DFT results

[DFT (PBEsol)] cubic CaF2 (Fm-3m, No. 225), +6.75% shear deformation between [001] and [110] (remark: doubtful): reciprocal of the direction-averaged inverse hole effective mass = 1.918 m0
[r2SCAN+rVV10] trigonal TiSiC2 (P3m1, No. 156): reciprocal of the direction-averaged inverse hole effective mass = 0.386 m0
[mBJ] rhombohedral NaRbO8I2 (R-3m, No. 166) (remark: doubtful): reciprocal of the direction-averaged inverse hole effective mass = 5.657 m0
[DFT (PBEsol)] YCl3, two-dimensional crystal, ε_biax = +1.5% in plane (remark: doubtful): reciprocal of the direction-averaged inverse hole effective mass = 1.519 m0
[SCAN] monoclinic ZrY2O5 (C2/c, No. 15) (remark: doubtful): reciprocal of the direction-averaged inverse hole effective mass = 1.293 m0
[LAK] rhombohedral Sn3PO4F3 (R3, No. 146), +1.6% strain applied along the [1-100] axis (remark: doubtful): reciprocal of the direction-averaged inverse hole effective mass = 5.094 m0
[r2SCAN meta-GGA] trigonal ZnCd4MgS6 (P3m1, No. 156), (10-10) biaxial strain, ε = +1.2%: reciprocal of the direction-averaged inverse hole effective mass = 0.535 m0, strain-induced change in total energy = 1.714 meV atom⁻¹, average in-plane normal stress (+ tensile, − compressive) = 1.069 GPa
[DFT (PBEsol)] trigonal InY2N3 (P-3m1, No. 164): reciprocal of the direction-averaged inverse hole effective mass = 0.456 m0